DFT results

Compound	Space group	Functional	Result
Li₃Ir₂H₉	P6₃/mmc, no. 194	r2SCAN with spin–orbit coupling	valence spin splitting 0.00 meV; valence spin splitting coefficient α 0.00 eV Å; conduction spin splitting 0.00 meV; conduction spin splitting coefficient α 0.00 eV Å
Rb₄CdF₆	R3̄c, no. 167	r2SCAN with spin–orbit coupling	valence spin splitting 0.00 meV; valence spin splitting coefficient α 0.00 eV Å; conduction spin splitting 0.00 meV; conduction spin splitting coefficient α 0.00 eV Å
RbAg₂AsO₄	I4̄2m, no. 121	r2SCAN with spin–orbit coupling	valence spin splitting 0.00 meV; conduction spin splitting 0.00 meV
Li₃Y₂BiSe₆	C2/m, no. 12	r2SCAN with spin–orbit coupling	valence spin splitting 0.00 meV; valence spin splitting coefficient α 0.00 eV Å; conduction spin splitting 0.00 meV; conduction spin splitting coefficient α 0.00 eV Å
MgSb2F12	P-1	r2SCAN with spin–orbit coupling	valence spin splitting 0.00 meV; valence spin splitting coefficient α 0.00 eV Å; conduction spin splitting 0.00 meV; conduction spin splitting coefficient α 0.00 eV Å
InSiTe₃	C2/m, no. 12	r2SCAN with spin–orbit coupling	valence spin splitting 0.00 meV; valence spin splitting coefficient α 0.00 eV Å; conduction spin splitting 0.00 meV; conduction spin splitting coefficient α 0.00 eV Å
Cs₂Ni₃Te₄	Fmmm, no. 69	r2SCAN with spin–orbit coupling	valence spin splitting 0.00 meV; valence spin splitting coefficient α 0.00 eV Å; conduction spin splitting 0.00 meV; conduction spin splitting coefficient α 0.00 eV Å
C₂₀H₂₆N₁₀O₁₄	P1̄, no. 2	r2SCAN with spin–orbit coupling	valence spin splitting 0.00 meV; valence spin splitting coefficient α 0.00 eV Å; conduction spin splitting 0.00 meV; conduction spin splitting coefficient α 0.00 eV Å
RbAcW₂O₈	C2/m, no. 12	r2SCAN with spin–orbit coupling	valence spin splitting 0.00 meV; valence spin splitting coefficient α 0.00 eV Å; conduction spin splitting 0.00 meV; conduction spin splitting coefficient α 0.00 eV Å
TlLaTeS	R3̄m, no. 166	r2SCAN with spin–orbit coupling	valence spin splitting 0.00 meV; valence spin splitting coefficient α 0.00 eV Å; conduction spin splitting 0.00 meV; conduction spin splitting coefficient α 0.00 eV Å
LaAg(SeO4)2	P-1	r2SCAN with spin–orbit coupling	valence spin splitting 0.00 meV; valence spin splitting coefficient α 0.00 eV Å; conduction spin splitting 0.00 meV; conduction spin splitting coefficient α 0.00 eV Å
cubic CdO₂	-	r2SCAN with spin–orbit coupling	valence spin splitting 0.00 meV; valence spin splitting coefficient α 0.00 eV Å; conduction spin splitting 0.00 meV; conduction spin splitting coefficient α 0.00 eV Å
LaAcPa₂O₈	I4̄m2, no. 119	r2SCAN with spin–orbit coupling	valence spin splitting 7 meV; conduction spin splitting 2 meV; conduction spin splitting coefficient α 0.05 eV Å
Na₄ThMo₄O₁₆	I4₁/a, no. 88	r2SCAN with spin–orbit coupling	valence spin splitting 0.00 meV; valence spin splitting coefficient α 0.00 eV Å; conduction spin splitting 0.00 meV; conduction spin splitting coefficient α 0.00 eV Å
ordered Mg₀.₅Hg₀.₅S	P3m1, no. 156	r2SCAN with spin–orbit coupling	valence spin splitting 4 meV; valence spin splitting coefficient α 0.25 eV Å; conduction spin splitting 0.00 meV; conduction spin splitting coefficient α 0.11 eV Å
AgGa₂AsSe₂	I4̄m2, no. 119	r2SCAN with spin–orbit coupling	valence spin splitting 1 meV; valence spin splitting coefficient α 0.12 eV Å; conduction spin splitting 1 meV; conduction spin splitting coefficient α 0.24 eV Å
(NH₄)₂BeF₄	Pnma, no. 62	r2SCAN with spin–orbit coupling	valence spin splitting 0.00 meV; valence spin splitting coefficient α 0.00 eV Å; conduction spin splitting 0.00 meV; conduction spin splitting coefficient α 0.00 eV Å
Ba2LaTaO6	P21/c	r2SCAN with spin–orbit coupling	valence spin splitting 0.00 meV; valence spin splitting coefficient α 0.00 eV Å; conduction spin splitting 0.00 meV; conduction spin splitting coefficient α 0.00 eV Å
K₃ZnCl₅	I4/mcm, no. 140	r2SCAN with spin–orbit coupling	valence spin splitting 0.00 meV; valence spin splitting coefficient α 0.00 eV Å; conduction spin splitting 0.00 meV; conduction spin splitting coefficient α 0.00 eV Å
LiPbRhF₆	P3̄1c, no. 163	r2SCAN with spin–orbit coupling	valence spin splitting 0.00 meV; valence spin splitting coefficient α 0.00 eV Å; conduction spin splitting 0.00 meV; conduction spin splitting coefficient α 0.00 eV Å
Li₃CuH₄	Pmn2₁, no. 31	r2SCAN with spin–orbit coupling	valence spin splitting 8 meV; valence spin splitting coefficient α 0.09 eV Å; conduction spin splitting 4 meV
C22H13BrO3	P-1	r2SCAN with spin–orbit coupling	valence spin splitting 0.00 meV; valence spin splitting coefficient α 0.00 eV Å; conduction spin splitting 0.00 meV; conduction spin splitting coefficient α 0.00 eV Å
PdSe4S2Br2	P-1	r2SCAN with spin–orbit coupling	valence spin splitting 0.00 meV; valence spin splitting coefficient α 0.00 eV Å; conduction spin splitting 0.00 meV; conduction spin splitting coefficient α 0.00 eV Å
K2AuH	Cmcm	r2SCAN with spin–orbit coupling	valence spin splitting 0.00 meV; valence spin splitting coefficient α 0.00 eV Å; conduction spin splitting 0.00 meV; conduction spin splitting coefficient α 0.00 eV Å
AgVO₂F₂	P2₁/m, no. 11	r2SCAN with spin–orbit coupling	valence spin splitting 0.00 meV; valence spin splitting coefficient α 0.00 eV Å; conduction spin splitting 0.00 meV; conduction spin splitting coefficient α 0.00 eV Å
C₇H₈N₂O	P2₁, no. 4	r2SCAN with spin–orbit coupling	valence spin splitting 0.00 meV; conduction spin splitting 0.00 meV
CaCuSbSe₃	P2₁/m, no. 11	r2SCAN with spin–orbit coupling	valence spin splitting 0.00 meV; valence spin splitting coefficient α 0.00 eV Å; conduction spin splitting 0.00 meV; conduction spin splitting coefficient α 0.00 eV Å
C₂H₄CdIN₅	P2₁/c, no. 14	r2SCAN with spin–orbit coupling	valence spin splitting 0.00 meV; valence spin splitting coefficient α 0.00 eV Å; conduction spin splitting 0.00 meV; conduction spin splitting coefficient α 0.00 eV Å
AgInZrS₄	Imma, no. 74	r2SCAN with spin–orbit coupling	valence spin splitting 0.00 meV; valence spin splitting coefficient α 0.00 eV Å; conduction spin splitting 0.00 meV; conduction spin splitting coefficient α 0.00 eV Å
KBePO4	Pna21	r2SCAN with spin–orbit coupling	valence spin splitting 0.00 meV; conduction spin splitting 0.00 meV
PbSeO₃	P2₁/c, no. 14	r2SCAN with spin–orbit coupling	valence spin splitting 0.00 meV; valence spin splitting coefficient α 0.00 eV Å; conduction spin splitting 0.00 meV; conduction spin splitting coefficient α 0.00 eV Å
Ca2LaPaN4	P2/m	r2SCAN with spin–orbit coupling	valence spin splitting 0.00 meV; valence spin splitting coefficient α 0.00 eV Å; conduction spin splitting 0.00 meV; conduction spin splitting coefficient α 0.00 eV Å